Simulation summary

crystal  space group  functional  K0 [GPa]
TaNb2VN4  Pmm2  PBEsol  342
Nb2NiAs  P2_1/m, No. 11  PET-OMat-S (machine-learned potential)  182
Mg2CoZn3  R-3m, No. 166  MACE-MPA-0 (machine-learned potential)  77
LaPd4Ag  F-43m, No. 216  PBEsol  138